{"compound": "a regular Hf atom (as a self-trapping site) near the interface of amorphous HfO2 on amorphous SiO2", "system": "1.7 Å into the amorphous HfO2 from interface 1, at a site bonded to 6 O", "method": "HSE06", "remark": "one site in one model; the glass itself may hold the carrier; this method missed its lab check", "transition level above valence band of amorphous HfO2 (0/-1) [eV]": 5.11, "transition level below conduction band of amorphous HfO2 (0/-1) [eV]": 0.44, "transition level above valence band of amorphous SiO2 (0/-1) [eV]": 5.92, "transition level below conduction band of amorphous SiO2 (0/-1) [eV]": 1.55, "transition level above valence band of amorphous HfO2 (-1/-2) [eV]": 5.49, "transition level below conduction band of amorphous HfO2 (-1/-2) [eV]": 0.06}
{"compound": "oxygen vacancy near the a-HfO₂/a-Al₂O₃ interface", "system": "distance to interface 2 = 0.5 Å, in a-Al₂O₃, nearest neighbors 2 × Al, 1 × Hf", "method": "TASK", "remark": "one site in one model; a metastable level in HSE06; the same calculation in HSE06 missed its lab check", "transition level above valence band of amorphous HfO2 (+1/0) [eV]": 2.52}
{"compound": "interstitial H near the interface of amorphous HfO2 on amorphous In2O3", "system": "0.5 Å into the amorphous HfO2 from interface 2, bonded to 1 O at charge +1, bonded to 2 In at charge -1", "method": "HSE06", "remark": "one site in one model; one charge is only metastable; its depth differs with its charge; this method missed its lab check", "transition level above valence band of amorphous HfO2 (+1/-1) [eV]": 3.44, "transition level below conduction band of amorphous HfO2 (+1/-1) [eV]": 2.11}